crystal & space group & theory & remark & result \\
\hline
monoclinic Cs₂HgPbS₄ & C2 & GGA-PBEsol & doubtful: two programs disagree under PBEsol & reciprocal of the direction-averaged inverse hole effective mass 1.551 m₀ \\
triclinic W₂SeS₂Te & P1 & r2SCAN+D3(BJ) & - & reciprocal of the direction-averaged inverse hole effective mass 0.876 m₀; max. Γ phonon freq. (computed cell) 403.8 cm^-1; enthalpy of mixing ΔH_mix from the Cm end members W₂S₃Te and W₂Se₃Te 4.679 meV/atom \\
rhombohedral ordered SnSe₁.₇₅S₀.₂₅ & R3m & PBEsol+D3(BJ) & - & reciprocal of the direction-averaged inverse hole effective mass 0.643 m₀ \\
rhombohedral InGaAl₃As₅ & R3m & r2SCAN meta-GGA & - & reciprocal of the direction-averaged inverse hole effective mass 0.233 m₀ \\